Calculated properties

Fe5Hf (F-43m)
functional: r2SCAN meta-GGA
bulk modulus: 166 GPa

SrBa2Sb2 (P-3m1)
functional: SevenNet-0 (machine-learned potential)
bulk modulus: 23 GPa

Ir3MoTa2 (Pmc21)
functional: MACE-MPA-0 (machine-learned potential)
bulk modulus: 289 GPa

In6Al2PtO8 (Fm-3m)
functional: HSE06 hybrid DFT
bulk modulus: 148 GPa

PbSn2Cd3As3Sb3 (Cm)
functional: PET-OMat-S (machine-learned potential)
bulk modulus: 35 GPa

Ag2Au4Pd5 (P-1)
functional: EAM (force field)
bulk modulus: 165 GPa

SnCdCu2SeTe3 (Cm)
functional: DFT (PBEsol)
bulk modulus: 54 GPa

Al4Pt5PdCa2 (Cmmm)
functional: DFT (PBEsol)
bulk modulus: 143 GPa